{"formula": "CaFe4B4", "sg": "P42/n", "case": "(110) surface", "xc": "RPBE", "O adsorption energy (RPBE) [eV]": -1.598}